{"formula": "ordered Hf₀.₅Zr₀.₅O₂", "sg": "Pc", "case": "yttrium at the zirconium position paired with a vacant oxygen site, O site, CN = 1 Hf + 2 Zr, ⟨d⟩ = 2.11 Å, M = 0 μB (q = -1) and 1 μB (q = -2), metastable geometry for q = -1", "xc": "DD-r2SCAN + one-dimensional multiphonon theory with HSE06 coupling", "remark": "one charge is never the lowest (negative U); the pair isn't bound at some charges; such values missed their lab check badly, and real capture can be far faster", "direct NMP electron capture cross section, 300 K, charge state -1 [cm²]": 5.1e-17}
{"formula": "corundum (alumina)", "case": "lanthanum at the aluminum position paired with a vacant oxygen site, charge +2, atom: O with 4 Al at 1.85 to 2.16 Å and 1 La at 2.80 Å, 2.6 Å from the defect", "xc": "r²SCAN", "ground-state Bader charge of O [e]": -1.66, "change in O Bader charge relative to the perfect crystal [e]": 0.01}
{"formula": "pristine MgO (100) facet", "case": "N atom (in a molecule with no bond to the surface; bonded to 2 C and Hf; one of 3 alike) of intact adsorbed HfCp(NMe2)3, areal coverage of 0.71 per square nanometer", "xc": "r2SCAN ΔSCF on r2SCAN+rVV10 geometries", "remark": "not checked against measurements", "N 1s core-level shift (CLS) vs. N bonded to 2 C and Hf in gas-phase CpHf(NMe2)3, averaged over 3 such atoms [eV]": 0.09, "initial-state effect on the N 1s CLBE shift, referenced to N bonded to 2 C and Hf in HfCp(NMe2)3 vapor, mean over 3 such atoms [eV]": 0.96, "screening contribution to the N 1s binding-energy shift relative to N bonded to 2 C and Hf in cyclopentadienyltris(dimethylamido)hafnium vapour, averaged over 3 such atoms [eV]": -0.87}
{"formula": "amorphous Ti48Al12O40", "case": "melt-quenched, atoms at rest", "xc": "PBEsol + Kubo-Greenwood", "remark": "the same calculation in r2SCAN missed its lab check on glasses; the true value may be far higher, owing to localization; a learned potential made the glass", "residual electrical resistivity ρ_res [μΩ·cm]": 297}
{"formula": "the second transition state in the aqueous oxidation of the Si-Si bond of Si(OH)3-SiH2PH2 (a cluster model of phosphorus-doped silicon) by H2O2", "case": "3 further explicit waters, etchant at 1 mol/L, multistep oxidation; at this point: H transfer", "xc": "B3LYP-D4/C-PCM", "length of the Si–Si bond to the leaving group [Å]": 2.365, "imaginary frequency magnitude [cm-1]": 544}
{"formula": "bare W(110)", "case": "surface W atom (bonded to 10 W, and to 5 C of the adsorbate; 0.3 Å above the adsorbate-free surface's top heavy atom) beside the adsorbed product of the step C5H5* → C5H4* + H* (earlier: Cp is adsorbed alone), coverage 0.88 per nm²", "xc": "PBEsol ΔSCF on r2SCAN+rVV10 geometries", "remark": "its lab check passed, but had no case like this; the product may have lower forms", "binding energy of the W 4f7/2 photoemission line (zero at the Fermi level, calibrated using one measured line) [eV]": 31.71, "XPS chemical shift of W 4f7/2 from the substrate component [eV]": 0.32}
{"formula": "zinc-blende gallium antimonide", "case": "lead at the gallium position", "xc": "HSE06 + a hydrogenic model with r2SCAN's band mass", "remark": "an unsure finite-size correction; spin-orbit coupling matters here, and is left out; this method missed its lab check", "trap level Et − Ev (1+/0) [eV]": 0.88, "donor ionization energy (1+/0) [eV]": 0.00}
{"formula": "one silicon atom on free-standing monolayer hexagonal BN with a 21.8° tilt boundary made of pentagons and heptagons, with B–B bonds", "case": "inequivalent top and bottom sides of the relaxed defect, top assigned to one of them by convention", "xc": "HSE06-D3(BJ) on r2SCAN+rVV10 geometries", "remark": "r2SCAN+rVV10 missed the one such barrier measured; bonds of the sheet break open; the atom probably desorbs more easily than it passes; partly strain, at r2SCAN+rVV10's lattice constant", "activation energy for crossing the sheet downward from its landing site [eV]": 2.29, "barrier to pass through the sheet from where it lands, from below [eV]": 2.34}